Q: What does TM give for triclinic Hf$_{2}$ZrSe$_{4}$ in P1 (remark: doubtful: it includes the strain energy of another functional's geometry)?
A: The mixing energy relative to Zr$_{3}$Se$_{4}$ and Hf$_{3}$Se$_{4}$ in the C2/m structure is -5.723 meV atom⁻¹.